Formula; System; Theory; Remark; Isotropic ¹⁷O hyperfine coupling [MHz]; Principal ¹⁷O hyperfine value (smallest in size) [MHz]; Principal ¹⁷O hyperfine value (middle in size) [MHz]; Principal ¹⁷O hyperfine value (largest in size) [MHz]
amorphous phase of InGaZnO₄ (3 K/ps quench); "O atom (neighbours Ga at 1.99 Å (which has 5 O), Ga at 2.15 Å (6 O), In at 2.22 Å (6 O), In at 2.28 Å (5 O); 2.72 Å from the defect) at an O vacancy (charge +1; the missing O was bonded to 3 In and 1 Zn; nearest metals In at 2.1 Å, Zn at 2.2 Å, In at 2.6 Å, In at 3.1 Å and In at 3.3 Å)"; r2SCAN; "not checked against measurements; a learned potential made the glass; it may ionize in a larger cell; this form is never the stable one in HSE06"; -56.0; -51.2; -51.4; -65.5